{"compound": "an NbOI2-type monolayer of NbOBr2 in its polar form", "system": "doped by two symmetric gates, carriers at 300 K, atoms held fixed", "method": "PBEsol with spin-orbit coupling", "remark": "not checked against measurements; rough if the carriers fill a light pocket", "Fermi level relative to the valence band maximum at a hole density of 10×10¹³ cm⁻² [meV]": -3, "Fermi level relative to the valence band maximum at a hole density of 3×10¹³ cm⁻² [meV]": 37, "Fermi level relative to the valence band maximum at a hole density of 1×10¹³ cm⁻² [meV]": 68, "electron chemical potential referenced to the conduction band minimum (CBM) at n2D = 1×10¹³ cm⁻² [meV]": 18, "electron chemical potential referenced to the conduction band minimum (CBM) at n2D = 3×10¹³ cm⁻² [meV]": 75}